Computed values

amorphous SiO2 with 4.1 Si-CH3 groups/nm², reaction RuO4 → RuO4 (which only trades O with the surface, and is left with no bond to it), 1.45 nm² supercell | HSE06-D3(BJ)//r2SCAN+rVV10 (remark: r2SCAN+rVV10 missed its lab check on barriers; a lower path may exist; may include the release of crowding strain; one patch of a glass that a learned potential made; the saddle may be that of another motion; the slab may have a lower form) | transition-state energy (relative to the separated reactants): 2.06 eV